First-principles data

crystal	space group	system	method	remark	result
RuCp2 adsorbed on fluorinated anatase TiO2(101), with 5.2 terminal F and 5.2 bridging F per nm²	-	coverage 0.86 per nm², intact	r2SCAN+rVV10	the gap nearly closes, so it's sensitive to the cell and method	substrate deformation energy E<sub>def</sub>,sub 0.18 eV; deformation energy of the adsorbate 0.01 eV; interaction energy of adsorbate and substrate frozen in their adsorbed geometries -1.11 eV; ΔE<sub>c</sub>,nl on adsorption (nonlocal dispersion term) -0.41 eV
IGZO (InGaZnO<sub>4</sub>)	P2/m, #10	Ir substitutional on Ga, cation-ordered structure, total magnetic moment 1 μB for q = +3 and 0 μB for q = +2	DFT (r2SCAN)	one charge would lose its carrier to a band; this method missed its lab check	(3+/2+) CTL above the VBM -0.45 eV; (3+/2+) CTL below the CBM 2.25 eV